Calculated properties

compound; symmetry; case; observed; theory; calculated band gap [eV]
copper aluminum tin selenide (CuAlSnSe4); I-4, tetragonal; +1% biaxial strain in the (001) plane; unstrained CuAlSnSe4 (tetragonal): band gap 1.9 eV; HSE06; 1.81